{"compound": "cubic Tl3NbS4", "space_group": "I-43m", "system": "electron transport", "method": "r2SCAN+SOC", "thermoelectric power at 900 K and a carrier density of 1e+18 cm⁻³ [uV/K]": -688, "thermoelectric power at 900 K and a carrier density of 1e+19 cm⁻³ [uV/K]": -491, "thermoelectric power at 900 K and a carrier density of 1e+20 cm⁻³ [uV/K]": -301, "thermoelectric power at 900 K and a carrier density of 1e+21 cm⁻³ [uV/K]": -154}